amorphous In-Ga oxide (In:Ga = 3:1), In atom (bonded to 6 O; 3.60 Å from the defect) at interstitial H (charge +1; as a hydroxyl; nearest metals In at 2.6 Å, In at 2.6 Å, In at 2.6 Å, In at 2.8 Å and In at 3.2 Å); r2SCAN (remark: not checked against measurements; a learned potential made the glass; includes a lasting rearrangement of the glass; without the cell's charged background, about 0.2 eV higher per unit of positive charge; with the core hole its sign may differ); initial-state In 1s binding-energy shift (relative to its element's mean in the defect-free film) 0.06 eV; initial-state In 1s binding-energy shift (relative to the same atom without the defect) 0.14 eV
amorphous In-Zn-O with In:Zn = 2:1, In atom (bonded to 4 O; 3.63 Å from the defect) at an O vacancy holding one H (charge -1; as H on metal; the missing O was bonded to 4 In; nearest metals In at 1.7 Å, In at 2.4 Å, In at 2.5 Å, In at 2.5 Å and Zn at 2.8 Å); r2SCAN (remark: not checked against measurements; a learned potential made the glass; it may ionize in a larger cell; metals trap two of the electrons, and in HSE06 such forms are almost never as stable as charge +1; includes a lasting rearrangement of the glass; without the cell's charged background, about 0.2 eV higher per unit of positive charge; with the core hole its sign may differ); initial-state In 1s binding-energy shift (relative to its element's mean in the defect-free film) 0.60 eV; initial-state In 1s binding-energy shift (relative to the same atom without the defect) 0.21 eV
amorphous In-Ga-O with In:Ga = 1:1, In atom (bonded to 5 O and 1 H; to 6 O without the defect; 2.26 Å from the defect) at an O vacancy holding one H (charge +1; as H on metal; the missing O was bonded to 3 In and 1 Ga; nearest metals Ga at 1.9 Å, In at 2.3 Å, In at 2.6 Å, In at 2.7 Å and Ga at 3.6 Å); r2SCAN (remark: not checked against measurements; a learned potential made the glass; without the cell's charged background, about 0.2 eV higher per unit of positive charge; with the core hole its sign may differ); initial-state In 1s binding-energy shift (relative to its element's mean in the defect-free film) 0.26 eV; initial-state In 1s binding-energy shift (relative to the same atom without the defect) 0.50 eV
amorphous In-Ga-O with In:Ga = 2:1, In atom (bonded to 5 O; 3.62 Å from the defect) at an O vacancy with one H 4.1 Å away (charge -1; as H on metal; the missing O was bonded to 1 In and 2 Ga; the metals nearest to the vacant site are In at 1.6 Å, In at 1.6 Å, In at 2.9 Å, In at 3.2 Å and Ga at 3.5 Å); r2SCAN (remark: not checked against measurements; a learned potential made the glass; metals trap two of the electrons, and in HSE06 such forms are almost never as stable as charge +1; without the cell's charged background, about 0.2 eV higher per unit of positive charge; with the core hole its sign may differ); initial-state In 1s binding-energy shift (relative to its element's mean in the defect-free film) 0.01 eV; initial-state In 1s binding-energy shift (relative to the same atom without the defect) -0.14 eV
a-In₂O₃, In atom (bonded to 5 O; to 6 O without the defect; 2.48 Å from the defect) at an O vacancy (charge +2; the missing O was bonded to 4 In; nearest metals In at 2.5 Å, In at 2.5 Å, In at 2.5 Å, In at 2.7 Å and In at 3.5 Å); r2SCAN (remark: not checked against measurements; a learned potential made the glass; without the cell's charged background, about 0.2 eV higher per unit of positive charge; with the core hole its sign may differ); initial-state In 1s binding-energy shift (relative to its element's mean in the defect-free film) 0.48 eV; initial-state In 1s binding-energy shift (relative to the same atom without the defect) 0.39 eV
amorphous In-Ga-Zn oxide (In:Ga:Zn = 10:1:1), In atom (with a share of the trapped electrons; neighbours O at 2.04, 2.17, 2.27, 2.39 and 2.56 Å; nearest metal Ga at 2.90 Å; 1.94 Å from the defect) at an O vacancy (charge 0; the missing O was bonded to 3 In and 1 Ga; nearest metals Ga at 1.7 Å, In at 1.9 Å, In at 2.4 Å, In at 2.9 Å and In at 3.5 Å); r2SCAN (remark: not checked against measurements; a learned potential made the glass; with the core hole its sign may differ); initial-state In 1s binding-energy shift (relative to its element's mean in the defect-free film) 0.29 eV; initial-state In 1s binding-energy shift (relative to the same atom without the defect) 0.39 eV
amorphous In-Zn-O with In:Zn = 1:2, In atom (with a share of the trapped electrons; neighbours O at 2.17, 2.20, 2.26 and 2.29 Å; nearest metal Zn at 2.76 Å; 2.33 Å from the defect) at an O vacancy holding one H (charge -1; as H on metal; the missing O was bonded to 2 In and 2 Zn; nearest metals Zn at 1.9 Å, In at 2.1 Å, In at 2.3 Å, Zn at 2.7 Å and Zn at 3.2 Å); r2SCAN (remark: not checked against measurements; a learned potential made the glass; it may ionize in a larger cell; metals trap two of the electrons, and in HSE06 such forms are almost never as stable as charge +1; without the cell's charged background, about 0.2 eV higher per unit of positive charge; with the core hole its sign may differ); initial-state In 1s binding-energy shift (relative to its element's mean in the defect-free film) 0.17 eV; initial-state In 1s binding-energy shift (relative to the same atom without the defect) -0.08 eV